DFT results

formula, space group, case, method, remark, result
yavapaiite-type SrGeP2O8, No. 12, +1% uniaxial strain along [010], DFT-PBEsol, without LO-TO splitting, highest optical phonon frequency at Γ 1176 cm-1
V3W2, No. 69, -, HSEsol, -, cell volume per atom 13.8 Å^3/atom